Formula  Space group  Method  Bader volume averaged over Ge sites [Å^3]  Bader volume averaged over Se sites [Å^3]  Bader volume averaged over S sites [Å^3]
GeSSe  #25  r2SCAN+rVV10  14.2  30.3  28.4